First-principles data

A neutral N-on-C antisite defect (N_C) in Ta₄CN (space group C2/m, No. 12) (36-atom cell, from the pure elements) was studied in r2SCAN+SOC (remark: doubtful: it includes the strain energy of another functional's geometry), where its formation energy E_f equals -0.41 eV.